## indium(III) hydride (InH₃) in No. 164, at 12 GPa
DFT-PBEsol results
a: 3.404 Å
cell parameter along the c axis: 3.657 Å
density ρ: 5.331 g cm⁻³
mean NN distance: 1.935 Å
average distance from the H site to its first coordination shell: 2.175 Å